| Crystal | Space group | System | Method | Remark | Result |
|---|---|---|---|---|---|
| Zr2S3Se | C2/m, monoclinic | tellurium replacing selenium, 1-in-6 replacement | DSH | - | theoretical largest gap near EF 1.399 eV; theoretical electronic gap between occupied and empty levels 1.399 eV |
| double perovskite Ba2MoNiO6 | - | neutral antisite nickel on the molybdenum sublattice, 40-atom supercell | r²SCAN+rVV10 | not the ground state; doubtful | net μ_spin per cell 10 Bohr magnetons |